Simulation summary

AlLaSi₂(112̄0) [P3̄m1, trigonal], 10.4-Å-thick slab
functional: HISS+SOC
computed Eg: 0.0 eV

CoFe₄In₄Ir₃Ti₄ [P4̄3m, cubic]
functional: DFT-r2SCAN
remark: doubtful
E_form: -0.3 eV per atom

Co₆NiPt₂ [C2/m, monoclinic]
functional: DFT-r2SCAN
DOS within ~0.4 eV of EF: 0.866 states/eV per atom
spin polarization around the Fermi energy: -71.82 %
maximum site-projected spin moment: 1.952 μ_B

AsAuSr [P6̄m2, hexagonal]
functional: DFT-HSE06
DOS within ~0.4 eV of EF: 0.085 states/eV per atom

AgAlZr, (100) surface slab, thickness of about 11 Å, with substitution of the outermost Ag by Zn
functional: DFT-PBEsol
DOS within ~0.2 eV of EF: 0.581 states/eV per atom

Cd₂CuInSe₄ [Cm, monoclinic], neutral Cu-on-Cd antisite (Cu(Cd)) (site 1 of 2), vs. pure elements, 32 atoms/cell
functional: r2SCAN+D3(BJ)-ATM
E_f: 1.2 eV

Cd4ZnSe5 [I-4]
functional: DFT-r2SCAN
hole eff. mass (directional harmonic avg.): 0.239 mₑ

Pb₁₂S₁₀SeTe [C2/m, monoclinic]
functional: DFT-r2SCAN
enthalpy of mixing ΔH_mix from the C2/m end members Pb₆S₅Te and Pb₆S₅Se: 0.578 meV atom⁻¹